Task: estimate the r²SCAN result for HfCaSi2O7 [C2].
Answer: mass density 4.744 g/cm³, average nearest-neighbor distance ⟨dNN⟩ 1.723 Å, lattice parameter a 6.846 Å, b 8.626 Å, unit-cell parameter c 4.679 Å and lattice parameter β (conventional cell) 101.5 °

Q: What does PBEsol give for HgPt3Al8 [Pm-3m] (remark: doubtful)?
A: The density of states N(E) averaged over approximately EF ± 0.4 eV is 0.401 states/eV per atom.